{"formula": "La₃Ag₅Zn₆", "sg": "C2/m", "xc": "LDA", "DOS near EF (about ±0.4 eV) [states/eV per atom]": 0.581}
{"formula": "NbPtCu₄", "sg": "F4̄3m", "case": "neutral point defect V_Pt, 24-site supercell", "xc": "r2SCAN", "remark": "doubtful: the average over energy may be far from the value at the Fermi level itself, and can even change the other way", "DOS near EF (about ±0.4 eV) [states/eV per atom]": 0.500}
{"formula": "Ta₂NbRu₄Co₅", "sg": "Pm", "case": "neutral point defect V_Ta (next to 6 Co and 6 Ru), 24-site supercell", "xc": "HISS", "DOS near EF (about ±0.4 eV) [states/eV per atom]": 0.643}
{"formula": "TiFe₄In", "sg": "F4̄3m", "case": "point defect Ta_Ti, 1 in every 4 substituted", "xc": "BEEF-vdW", "remark": "doubtful", "DOS near EF (about ±0.4 eV) [states/eV per atom]": 0.778, "degree of spin polarisation around EF [%]": -7.10, "total magnetization of the cell [Bohr magnetons]": 27.04, "largest on-site spin moment [Bohr magnetons]": 2.022}
{"formula": "Sc₆CoNiIn₄", "sg": "I4/mmm", "xc": "PBEsol", "DOS near EF (about ±0.4 eV) [states/eV per atom]": 0.696, "degree of spin polarisation around EF [%]": 5.90, "E_mix (ref. Sc₃CoIn₂ and Sc₃NiIn₂, both P4/mmm) [meV/atom]": 0.328}
{"formula": "HfZrCN", "sg": "I4̄m2", "xc": "r2SCAN", "DOS near EF (about ±0.4 eV) [states/eV per atom]": 0.229}
{"formula": "HfTi₄NbN₆", "sg": "P3m1", "xc": "PBEsol", "DOS near EF (about ±0.4 eV) [states/eV per atom]": 0.405}
{"formula": "PtPd₃Te₂Se₆", "sg": "P1", "xc": "r2SCAN+D3(BJ)", "DOS near EF (about ±0.4 eV) [states/eV per atom]": 0.382, "E_mix (ref. PtPd₃Te₈ and PtPd₃Se₈, both C2/m) [meV/atom]": 1.641}
{"formula": "Sr₂Pd₅P₂", "sg": "P4/mmm", "case": "neutral point defect V_P, 36-site supercell", "xc": "r2SCAN", "DOS near EF (about ±0.4 eV) [states/eV per atom]": 0.347}
{"formula": "LaPtSi2", "sg": "Cmcm", "case": "neutral Si vacancy (3-fold site), 32-atom cell", "xc": "r2SCAN", "DOS near EF (about ±0.4 eV) [states/eV per atom]": 0.357}
{"formula": "Au3Cu5Sn8", "sg": "P-3m1", "case": "neutral Au-on-Sn antisite (site 4 of 4), 48-atom cell", "xc": "HSE06", "DOS near EF (about ±0.4 eV) [states/eV per atom]": 0.292}
{"formula": "Mg₂Pt₅Sb", "sg": "Pbam", "case": "neutral point defect V_Mg, 32-site supercell", "xc": "HSE06", "DOS near EF (about ±0.4 eV) [states/eV per atom]": 0.241}
{"formula": "TaSi₂C₃", "sg": "Cmc2₁", "xc": "TASK", "DOS near EF (about ±0.4 eV) [states/eV per atom]": 0.202}
{"formula": "Hf₃TaS₇Se", "sg": "P3m1", "xc": "HSE06+D3(BJ)", "remark": "doubtful", "DOS near EF (about ±0.4 eV) [states/eV per atom]": 0.163}
{"formula": "Au₄In₃Sb", "sg": "I4/mmm", "case": "point defect Al_In (site 1 of 2), 1 in every 12 substituted", "xc": "r2SCAN", "remark": "doubtful", "DOS near EF (about ±0.4 eV) [states/eV per atom]": 0.316}
{"formula": "In2GaP2As", "sg": "P-3m1", "xc": "r2SCAN", "DOS near EF (about ±0.4 eV) [states/eV per atom]": 0.430}